Computed values

At the r2SCAN+rVV10 level, initially bare wurtzite ZnO(10-10) with 1.5 × 10¹⁴ O cm⁻² each replaced by 2 F (A = 1.34 nm² per surface cell) (remark: from a provisional projection) shows a mean F-Zn ICOHP for added fluorine bonded to 3 Zn of -1.19 eV and an ICOBI_avg (F–Zn) for added F with 3 F–Zn bonds of 0.12.